Simulation summary

rev-vdW-DF2 gives CH3 adsorbed on Al-terminated θ-CuAl2(001) precovered with 4.1 CH3 per nm² (simulation cell of 1.46 nm² in the surface plane) (remark: the surface itself rearranges) a nearest surface Al distance from adsorbate C of 1.98 Å and a d_C–H of the adsorbed species of 1.10 Å.

rev-vdW-DF2 gives CH3 adsorbed on Al-terminated RuAl(100) precovered with 7.4 CH3 per nm² (simulation cell of 1.07 nm² in the surface plane) (remark: the layer rearranges into a higher form than its reference, and a lower one may exist) a nearest surface Al distance from adsorbate C of 2.00 Å and a d_C–H of the adsorbed species of 1.10 Å.

rev-vdW-DF2 gives CH3CH(CH2)CH3 on the mixed aluminum/nickel-terminated NiAl (110) surface a nearest surface Al distance from adsorbate C of 2.09 Å, a nearest surface Ni distance from adsorbate C of 2.35 Å and a maximum C-C bond length within the adsorbate of 1.54 Å.